Crystal; Case; Theory; Remark; Change in arsenic 3d binding energy from its perfect-crystal value [eV]
zinc blende gallium arsenide; complex formed by B substituting for Ga and Mg substituting for Ga, charge -1, atom: As with 1 B at 2.13 Å, 2 Ga at 2.46 Å and 1 Mg at 2.56 Å, 2.1 Å from the defect; PBEsol ΔSCF on r²SCAN geometries; "such values missed their lab check; one k-point can split like atoms by about 0.3 eV"; -0.40